Compound  Symmetry  Theory  Remark  ΔE_mix vs. F-43m MgSe and F-43m BeSe [meV atom⁻¹]
BeMgSe2  P-4m2  r2SCAN  doubtful: the cell and its end members may not have kept one structure  75.13